Calculated properties

Compound; Symmetry; Case; Method; Volume [Å3/atom]
La2Y2Sn2O; I4/mmm; -; PBEsol; 26.0
La2AuSb; P4/mmm; -; r²SCAN; 28.9
Cd3STe2; Cm; -; TM; 31.1
In2GaN3; P-3m1; +0.75% uniaxial strain along [0001]; GFN1-xTB (tight binding); 13.1